clean copper (111) surface, ordered monolayer of the alkyne C6H10 (R-C≡CH → RCC* + ½ H2, R = butyl), 5.21 molecules per nm², 2 per cell | rev-vdW-DF2 (remark: not checked against measurements) | average reaction energy per adsorbate (uncoated surface and gas as reference, negative = favourable): -0.92 eV | ΔE_rxn per unit area (vs uncoated surface + gas, negative if exothermic): -4.8 eV/nm² | bare-substrate work function: 5.07 eV